Simulation summary

According to DFT (PBE), Al₃P₂As (No. 25) has a CBM effective mass of 0.31 m_0.
According to DFT (PBEsol), CdZnSSe (No. 156) has a CBM effective mass of 0.10 m_0.
At the PBE+D4 level, a 2D slab of Bi₂S₃ shows a CBM effective mass of 0.33 m_0.
According to DFT (PBEsol), defect chalcopyrite ZnIn₂Te₄ (at 3 GPa) (remark: doubtful) has a CBM effective mass of 0.32 m_0.
According to DFT-LDA, ScSbSe₂Te (No. 160) has a CBM effective mass of 1.05 m_0.
At the r2SCAN meta-GGA level, La₂LuAl₃O₉ (No. 65) (at 6 GPa) shows a CBM effective mass of 0.51 m_0.
According to DFT (PBEsol), Zn₂HfGeO₆ (No. 146) has a CBM effective mass of 0.30 m_0.
At the DFT (PBEsol) level, MgHf₂O₅ (No. 63) shows a CBM effective mass of 0.47 m_0.